Simulation summary

formula & symmetry & case & functional & remark & result \\
\hline
Cd6SSe5 & P3m1 & - & HSEsol & - & calculated smallest direct gap 1.517 eV \\
ScInAlN3 & Cm & - & SCAN & doubtful: it includes the strain energy of another functional's geometry & formation energy -1.19 eV/atom \\
tetragonal germanium disulphide & I-42d & (110)-plane biaxial strain: -1% & PBE0@PBE & - & calculated smallest direct gap 4.401 eV \\
InGa2SbBi2 & P3m1 & - & PBEsol & - & calculated band gap 0.00 eV \\